{"formula": "RaSnF6", "sg": "R-3", "xc": "r2SCAN", "remark": "doubtful: it includes the strain energy of another functional's geometry", "E_f [eV/atom]": -3.35}
{"formula": "Y₄Al₂O", "case": "thin (100)-oriented layer, about 11 Å thick (on the ordered crystal's own axes)", "xc": "PBEsol", "E_vac − E_F [eV]": 3.06}
{"formula": "Sc₂GaAl₅N₈", "sg": "Cm", "case": "neutral missing N atom (v_N) (next to 3 Al and 1 Sc), 32-atom cell", "xc": "r2SCAN", "calculated max. energy gap near E_F [eV]": 1.533, "calculated E_gap (HOMO-LUMO) [eV]": 0.000}
{"formula": "Mo₄S₅Te₃", "sg": "Pm", "case": "neutral interstitial S (Sᵢ), 24-atom cell, from the pure elements", "xc": "N12", "remark": "doubtful: it includes the strain energy of another functional's geometry", "E_f [eV]": 1.20}
{"formula": "TaPd", "sg": "P4/mmm", "case": "neutral Ta vacancy, 32-atom cell", "xc": "r2SCAN", "mean radial displacement of the defect's first coordination shell (positive outward) [Å]": -0.032, "maximum host-atom displacement [Å]": 0.059}
{"formula": "Ba5Ca", "sg": "Amm2", "case": "(010) surface, 8.5 Å film", "xc": "HSE06", "calculated band gap [eV]": 0.00}
{"formula": "NbCo₅", "sg": "Cmmm", "case": "(100) surface, 3.6 Å film", "xc": "PBEsol+DMFT", "maximum long-time d-shell magnetic moment in the paramagnetic phase [μB]": 1.187, "largest instantaneous d-shell magnetic moment [μB]": 1.815, "mass enhancement m*/m": 3.422}
{"formula": "Mg3Ni2PdGa3", "sg": "P-6", "xc": "PBEsol", "atomic volume [Å³ per atom]": 14.9}